ZrIrAs (Pnma)
functional: r²SCAN
formation energy: -0.99 eV per atom

Nb2Co3Ga (P6_3/mmc, no. 194)
functional: r²SCAN
formation energy: -0.22 eV per atom

CdP2 (Pna21)
functional: HSE06
formation energy: -0.20 eV per atom

Ba2NpMoO6 (C2/m, no. 12)
functional: r2SCAN+U
formation energy: -3.08 eV per atom

LuY(PO4)2 (I-4m2, no. 119)
functional: r²SCAN
formation energy: -3.28 eV per atom

β-B2O3 (Cmc21)
functional: r²SCAN
formation energy: -2.53 eV per atom
expt.: B2O3 (hexagonal, P3121): formation enthalpy -2.6383 eV/atom (298 K)

BaHg (Pm-3m)
functional: optB86b-vdW
formation energy: -0.60 eV per atom

Ti6PtIn (Pm-3, no. 200)
functional: r²SCAN
formation energy: -0.41 eV per atom

AlS (R3m)
functional: r²SCAN
formation energy: -1.02 eV per atom

Cs2VF5 (Pnma)
functional: r2SCANh
formation energy: -3.33 eV per atom

Ga2SbAs (I-42d)
functional: r²SCAN
formation energy: -0.33 eV per atom

AgCuSe2 (C2/m, no. 12)
functional: r2SCAN+rVV10
formation energy: -0.14 eV per atom